Simulation summary

HSE03 gives Hf3VC2As2 (P3m1) a density of states within about 0.4 eV of the Fermi level of 0.379 states/eV per atom.

HSE06 gives CaWO4 (I41/a) a calculated band gap of 5.83 eV.

PBEsol predicts that Sr2TiNbB8 (Immm) has a density of states within about 0.4 eV of the Fermi level of 0.305 states/eV per atom and an energy of mixing from SrNbB4 and SrTiB4 in the P6/mmm structure of -2.850 meV/atom.

PBEsol predicts that Sn substituting for Zr in Zr2Si (I4/mcm) (1 in 16) has a density of states within about 0.4 eV of the Fermi level of 0.588 states/eV per atom.

r²SCAN gives a substitutional molybdenum impurity at the vanadium site (Mo_V) in Ti7V3Si6 (P-62m) (1 out of 6) a density of states within about 0.4 eV of the Fermi level of 0.651 states/eV per atom, a spin polarisation near the Fermi level of 4.42 % and a largest spin moment on one atom of 1.300 μB.

HSE06 predicts that the (11-20) surface of Rh3Cu (R-3m) (film thickness 5.3 Å) has a calculated band gap of 0.00 eV.

HSEsol predicts that the (10-10) surface of Sc2S (P63/mmc) (film thickness 5.9 Å) has a density of states within about 0.2 eV of the Fermi level of 0.714 states/eV per atom.

HISS gives the (010) surface of K2Sn3Te5 (C2/m) (film thickness 9.0 Å) a calculated smallest direct gap of 0.597 eV.

BEEF-vdW gives the (001) surface of ferberite (FeWO4) (P2/c) (9.8 Å film) an electron affinity of 5.91 eV.

r²SCAN predicts that In4Ga2B2As7N (P1) (small pair separation) has a shortest distance between the two N atoms of 3.667 Å.

SCAN gives Fe6NiPtN2 (Fm-3m) a calculated band gap of 0.00 eV.

HSE06 gives the (100) surface of CaNiSiGe2 (I4mm) (4.2 Å film) a work function of 4.22 eV.

HSE03 predicts that Zr5NbB4C (C2/m) has a calculated band gap of 0.00 eV.

TM gives a neutral As vacancy (next to 2 Ni, 2 Pd and 3 Zr) in Zr3PdNi3As4 (Pm) (33-atom cell) a density of states within about 0.4 eV of the Fermi level of 0.485 states/eV per atom.

optPBE-vdW predicts that a substitutional copper impurity at the germanium site (CuGe) (site 2 of 2) in germanium nitride (P31c) (1 out of 12) (remark: doubtful: the moment doesn't fit the electron count, so bands are partly filled on this k-mesh) has a net spin moment of the cell of 2.5 μB and a largest spin moment on one atom of 0.666 μB.

PBEsol predicts that Sc4RhPd2Au (R-3m) has an elastic constant C33 of 187.7 GPa, an elastic constant C44 of 41.12 GPa, a Poisson's ratio (Hill average) of 0.352, a longitudinal speed of sound in a polycrystal of 4.723 km/s, a transverse speed of sound in a polycrystal of 2.259 km/s and an elastic Debye temperature of 291.2 K.